DFT results

Within transition-state theory on optB88-vdW//r²SCAN+rVV10, the reaction Hf(NMe2)4 → HfC8H24N4(H)* (in which the surface's O-H bond parts, with what it took from the surface in brackets; Hf(NMe2)4 = tetrakis(dimethylamido)hafnium) at a full inhibitor layer of (3-aminopropyl)triethoxysilane (bound by APTES + H* → SiC7H18NO2* + C2H6O; 1.7 per nm²), less one molecule per cell, on non-crystalline HfO2 with 6.7 surface OH groups per square nanometer (surface cell area 1.19 nm², p = 10 Pa) (remark: not checked against measurements; from a constrained structure, not a true saddle; one patch of a glass that a learned potential made; the product can fall back, so it assumes a further step that takes 1 s; the reference layer relaxed to a lower form; with estimated vibrations) is found to have a log10 of the net rate per site in s⁻¹ at 150 °C, for this reaction in the absence of competing ones of 4.1, a log10 of the net rate per site in s⁻¹ at 250 °C, for this reaction in the absence of competing ones of 1.7 and a log10 of the net rate per site in s⁻¹ at 350 °C, for this reaction in the absence of competing ones of -1.9.